Computed values

Nb2Pt (space group I4/mcm), at 6 GPa / r²SCAN+SOC / average volume per atom: 17.2 Å^3/atom